Formula	Space group	System	Theory	Work function [eV]	measured
Mo1 N2 Ti2 V1	Imm2, #44	(1 0 0) surface, 6.0 Å thick film	DFT-PBEsol	3.70	-
fcc platinum	-	(0 0 1) surface, 9.8 Å thick film	DFT-PBEsol	5.77	Pt (Fm-3m): work function = 5.36 eV (average over surfaces)